DFT (PBE) gives AgF2H (R-3m) (remark: doubtful) a static dielectric constant ε$_{0}$ of 8. DFT (PBEsol) predicts that Ga$_{3}$Al$_{3}$P$_{2}$As$_{4}$ (P3m1) (+1.12% [1-100]/[0001] shear strain) has an average nearest-neighbor distance ⟨d$_{NN}$⟩ of 2.405 angstrom, a minimum first-shell coordination distance d$_{min}$ of Ga of 2.369 angstrom and a largest Ga–ligand distance in the first coordination shell of 2.454 angstrom.